Calculated properties

HSE06+SOC gives In0.1875Al0.3125Ga0.5As/In0.125Al0.125Ga0.75As (substrate: GaAs(001)) a conduction-band offset (second layer minus the first layer) of -0.180 eV, a valence-band offset (first layer minus the second layer) of -0.0900 eV, a calculated bandgap of the first layer of 1.55 eV and a calculated bandgap of the second layer of 1.28 eV. HSE06+SOC gives ZnMgSe (Zn fraction 0.75)/germanium (substrate: Ge0.875Sn0.125(110)) (remark: this method failed a lab check: barrier for electrons) a conduction-band offset (second layer minus the first layer) of -0.325 eV.